DFT results

* Ba3Pd2Ga2 (Immm): HSE06 D(E) averaged from about 0.2 eV below to about 0.2 eV above E_F 0.457 states/eV per atom
* CoSe (R-3m), atomically thin sheet, 1 layer: HSE06 D(E) averaged from about 0.2 eV below to about 0.2 eV above E_F 0.495 states/eV per atom
* LaPt, (110) film, about 13 Å thick, with Gd for the outermost La: HISS D(E) averaged from about 0.2 eV below to about 0.2 eV above E_F 0.453 states/eV per atom, spin polarization near the Fermi level 3.72 %, largest local magnetic moment (spin contribution) 7.058 Bohr magnetons
* CoIn (P6/mmm): r2SCAN+rVV10 D(E) averaged from about 0.2 eV below to about 0.2 eV above E_F 0.521 states/eV per atom, spin polarization near the Fermi level -55.70 %, largest local magnetic moment (spin contribution) 1.726 Bohr magnetons
* HfTa2NbN4 (P3m1), (11-20) surface, 6.0 Å film: PBEsol D(E) averaged from about 0.2 eV below to about 0.2 eV above E_F 0.546 states/eV per atom
* Ti2CoAl (R3m): PBEsol D(E) averaged from about 0.2 eV below to about 0.2 eV above E_F 0.982 states/eV per atom, average electron speed at the Fermi level 1.950 10⁵ m/s, largest local magnetic moment (spin contribution) 0.128 Bohr magnetons
* Sc2Co2Si (C2/c), (100) surface, 12.7 Å film: HSE06 D(E) averaged from about 0.2 eV below to about 0.2 eV above E_F 0.613 states/eV per atom
* Y2C, (11-20) surface slab, about 7 Å thick: LDA D(E) averaged from about 0.2 eV below to about 0.2 eV above E_F 0.920 states/eV per atom